First-principles data

Q: What does r2SCAN+rVV10 give for the reaction [CO2]H* + RuO4 → [CO2]ORuO2(OH)* at a full inhibitor layer of HCOOH (bound by HCOOH + OH* → CHO2* + H2O; 4.1 per nm²) on amorphous SiO2 with 4.1 OH per 100 Å² of surface (supercell area of 1.45 nm²) (remark: an unconfirmed saddle; one patch of a glass that a learned potential made; the slab has a lower form)?
A: The Bader charge of the reacting C atom at the transition state is 1.67 e and the Bader charge of the reacting H atom at the transition state is 0.34 e.

Q: What does r2SCAN+rVV10 give for the reaction Ru(tmm)(CO)3 → Ru(tmm)(CO)2* + CO* (Ru(tmm)(CO)3 = tricarbonyl(trimethylenemethane)ruthenium) at a full inhibitor layer of pyridine (bound by pyridine → pyridine*; 2.5 per nm²), less one molecule per cell, on clean (0001) facet of Ru (supercell area of 1.57 nm²)?
A: The Bader charge of the reacting C atom at the transition state is 0.40 e.

Task: estimate the r2SCAN+rVV10 result for the reaction H(g) + Cl* → HCl(g) (abstraction by a radical) at a surface C atom on 4H-SiC(000-1) that is otherwise covered with H (H bonded to a neighbouring C, A = 0.98 nm² per cell).
Answer: Bader charge of the reacting C atom at the transition state -1.98 e, Bader charge of the reacting Cl atom at the transition state -0.33 e and Bader charge of the reacting H atom at the transition state 0.01 e

Task: estimate the r2SCAN+rVV10 result for the reaction C4H10N* → C4H9N + H* at a full inhibitor layer of butylamine (bound by BuNH2 → C4H10N* + ½ H2; 6.1 per nm²) on clean (110) facet of W (supercell area of 1.48 nm²).
Answer: Bader charge of the reacting C atom at the transition state 0.18 e, Bader charge of the reacting N atom at the transition state -1.26 e and Bader charge of the reacting H atom at the transition state -0.21 e